Calculated properties

crystal  symmetry  case  method  remark  result
C2Cl4N3As  Cmcm  on the lattice of C2Cl4N3P  DFT-LDA  -  calculated band-gap energy 2.73 eV
C6N4  Pm-3m  -  rVV10  doubtful: two programs disagree under rVV10  total energy with respect to the P21/c structure -148.6 meV/atom
Sr₂CdZnO₂Se₂  P3m1  on the lattice of Sr2CdZnO2S2  DFT (PBEsol)  -  effective mass of electrons 0.20 m₀
Na₃Mn₂BiO₆  C2  -  rMS-RPBEl  -  net magnetization 0.00 μB/atom